[r2SCAN+rVV10] amorphous Ti₀.₅₁Al₀.₄₉O₁.₇₅ (remark: a learned potential made the glass): κ_min (Cahill-Pohl, 300 K) = 1.4 W/m·K, Cahill-Pohl lower limit to the thermal conductivity at high T = 1.7 W/m·K, longitudinal wave velocity = 7.37 km/s, S-wave velocity = 3.94 km/s
[r2SCAN+rVV10] amorphous Pb₀.₄₆Ga₀.₄Te₀.₁₄O₁.₃₄ (remark: a learned potential made the glass): κ_min (Cahill-Pohl, 300 K) = 0.48 W/m·K, Cahill-Pohl lower limit to the thermal conductivity at high T = 0.49 W/m·K, longitudinal wave velocity = 2.80 km/s, S-wave velocity = 1.52 km/s
[r2SCAN+rVV10] amorphous Al70Zr24Si6 oxide (remark: a learned potential made the glass): κ_min (Cahill-Pohl, 300 K) = 1.3 W/m·K, Cahill-Pohl lower limit to the thermal conductivity at high T = 1.6 W/m·K, longitudinal wave velocity = 6.91 km/s, S-wave velocity = 3.80 km/s
[r2SCAN+rVV10] amorphous Al₀.₆₅Pb₀.₂₅Si₀.₁O₁.₄₂ (remark: a learned potential made the glass): κ_min (Cahill-Pohl, 300 K) = 0.86 W/m·K, Cahill-Pohl lower limit to the thermal conductivity at high T = 0.95 W/m·K, longitudinal wave velocity = 4.71 km/s, S-wave velocity = 2.55 km/s
[r2SCAN+rVV10] amorphous Se₀.₇₂Ge₀.₁₆In₀.₁₂ (remark: a learned potential made the glass; its conductivities tend to be high): κ_min (Cahill-Pohl, 300 K) = 0.28 W/m·K, Cahill-Pohl lower limit to the thermal conductivity at high T = 0.28 W/m·K, longitudinal wave velocity = 2.30 km/s, S-wave velocity = 1.26 km/s
[r2SCAN+rVV10] amorphous Sn57In20Ga14Zn9 oxide (remark: a learned potential made the glass): κ_min (Cahill-Pohl, 300 K) = 0.98 W/m·K, Cahill-Pohl lower limit to the thermal conductivity at high T = 1.1 W/m·K, longitudinal wave velocity = 5.27 km/s, S-wave velocity = 2.72 km/s
[r2SCAN+rVV10] amorphous B51N35C14 at 2.341 g/cm³ (remark: a learned potential made the glass): κ_min (Cahill-Pohl, 300 K) = 1.8 W/m·K, Cahill-Pohl lower limit to the thermal conductivity at high T = 3.2 W/m·K, longitudinal wave velocity = 11.0 km/s, S-wave velocity = 6.38 km/s
[r2SCAN+rVV10] amorphous Hf₀.₄₂Al₀.₂₂La₀.₁₉Zr₀.₁₇O₁.₇₉ (remark: a learned potential made the glass): κ_min (Cahill-Pohl, 300 K) = 0.96 W/m·K, Cahill-Pohl lower limit to the thermal conductivity at high T = 1.1 W/m·K, longitudinal wave velocity = 5.20 km/s, S-wave velocity = 2.70 km/s